* C₁₇H₁₄NOP (P1̄, no. 2): r2SCAN+rVV10 electron DOS mass mde 6.1 m0, effective conduction band density of states (300 K) 3.8e+20 cm^-3, energy separation to the next conduction band 0.18 eV, valence-band hole effective mass 6.6 m0, density of states effective mass of holes 8.4 m0, effective valence band density of states (300 K) 6.1e+20 cm^-3
* B-Nb₂O₅ (C2/c, no. 15): r2SCAN electron DOS mass mde 2.9 m0, effective conduction band density of states (300 K) 1.2e+20 cm^-3, energy separation to the next conduction band 0.08 eV, valence-band hole effective mass 3.5 m0, density of states effective mass of holes 4.6 m0, effective valence band density of states (300 K) 2.5e+20 cm^-3
* Ca₂[B₃O₃(OH)₆](OH)·3H₂O (P1̄, no. 2): r2SCAN electron DOS mass mde 0.56 m0, effective conduction band density of states (300 K) 1.1e+19 cm^-3, energy separation to the next conduction band 1.42 eV, valence-band hole effective mass 17 m0, density of states effective mass of holes 14 m0, effective valence band density of states (300 K) 1.4e+21 cm^-3
* Y₂O₃ (P2₁/m, no. 11): r2SCAN electron DOS mass mde 1.5 m0, effective conduction band density of states (300 K) 4.5e+19 cm^-3, energy separation to the next conduction band 0.10 eV, valence-band hole effective mass 4.9 m0, density of states effective mass of holes 3.8 m0, effective valence band density of states (300 K) 1.9e+20 cm^-3
* RbCrTeO₆ (P312, no. 149): r2SCAN electron DOS mass mde 23 m0, effective conduction band density of states (300 K) 2.8e+21 cm^-3, energy distance to the next-lowest conduction band with the same spin orientation 0.06 eV, valence-band hole effective mass 9.8 m0, density of states effective mass of holes 8.4 m0, effective valence band density of states (300 K) 6.1e+20 cm^-3
* Cs₃RbCl₄ (Cmmm, no. 65): r2SCAN+rVV10 electron DOS mass mde 0.42 m0, effective conduction band density of states (300 K) 6.8e+18 cm^-3, energy separation to the next conduction band 0.39 eV, valence-band hole effective mass 2.5 m0, density of states effective mass of holes 12 m0, effective valence band density of states (300 K) 1.1e+21 cm^-3
* Pb₂(C₂O₄)Cl₂ (C2/m, no. 12): r2SCAN electron DOS mass mde 6.4 m0, effective conduction band density of states (300 K) 4.1e+20 cm^-3, energy separation to the next conduction band 1.29 eV, valence-band hole effective mass 2.5 m0, density of states effective mass of holes 6.6 m0, effective valence band density of states (300 K) 4.2e+20 cm^-3
* Ba₂Al₃O₆F (P1̄, no. 2): r2SCAN electron DOS mass mde 0.46 m0, effective conduction band density of states (300 K) 7.9e+18 cm^-3, energy separation to the next conduction band 0.62 eV, valence-band hole effective mass 8.2 m0, density of states effective mass of holes 7.1 m0, effective valence band density of states (300 K) 4.7e+20 cm^-3
* Fe₃Ga₂Si₃ (P1̄, no. 2): r2SCAN electron DOS mass mde 12 m0, effective conduction band density of states (300 K) 1e+21 cm^-3, energy distance to the next-lowest conduction band with the same spin orientation 0.08 eV, valence-band hole effective mass 0.68 m0, density of states effective mass of holes 0.72 m0, effective valence band density of states (300 K) 1.5e+19 cm^-3
* Ba₄NpHf₃O₁₂ (Im3̄m, no. 229): r2SCAN electron DOS mass mde 12 m0, effective conduction band density of states (300 K) 1e+21 cm^-3, energy distance to the next-lowest conduction band with the same spin orientation 0.33 eV, valence-band hole effective mass 28 m0, density of states effective mass of holes 12 m0, effective valence band density of states (300 K) 1.1e+21 cm^-3
* Rb₃Sc₂CrTe₆ (C2/m, no. 12): r2SCAN+rVV10 electron DOS mass mde 2.0 m0, effective conduction band density of states (300 K) 7.3e+19 cm^-3, energy distance to the next-lowest conduction band with the same spin orientation 0.04 eV, absolute energy difference between the majority- and minority-spin conduction band edges 0.35 eV, valence-band hole effective mass 0.47 m0, density of states effective mass of holes 0.61 m0
* LiCrHfS₄ (Imma, no. 74): r2SCAN electron DOS mass mde 0.81 m0, effective conduction band density of states (300 K) 1.8e+19 cm^-3, energy distance to the next-lowest conduction band with the same spin orientation 0.06 eV, valence-band hole effective mass 2.2 m0, density of states effective mass of holes 5.2 m0, effective valence band density of states (300 K) 3e+20 cm^-3
* C₇H₈Br₃N (P2₁/c, no. 14): r2SCAN+rVV10 electron DOS mass mde 7.3 m0, effective conduction band density of states (300 K) 4.9e+20 cm^-3, energy separation to the next conduction band 0.00 eV, valence-band hole effective mass 18 m0, density of states effective mass of holes 11 m0, effective valence band density of states (300 K) 9.5e+20 cm^-3
* LiAc2BiO6 (P21/c): r2SCAN electron DOS mass mde 0.78 m0, effective conduction band density of states (300 K) 1.7e+19 cm^-3, energy separation to the next conduction band 0.73 eV, valence-band hole effective mass 1.9 m0, density of states effective mass of holes 1.8 m0, effective valence band density of states (300 K) 6e+19 cm^-3
* Bi₂ZrS₅ (Cmcm, no. 63): r2SCAN+rVV10 electron DOS mass mde 1.3 m0, effective conduction band density of states (300 K) 3.7e+19 cm^-3, energy separation to the next conduction band 0.00 eV, valence-band hole effective mass 0.68 m0, density of states effective mass of holes 1.9 m0, effective valence band density of states (300 K) 6.6e+19 cm^-3
* SrSiTeO₆ (P312, no. 149): r2SCAN electron DOS mass mde 0.58 m0, effective conduction band density of states (300 K) 1.1e+19 cm^-3, energy separation to the next conduction band 3.44 eV, valence-band hole effective mass 8.1 m0, density of states effective mass of holes 20 m0, effective valence band density of states (300 K) 2.2e+21 cm^-3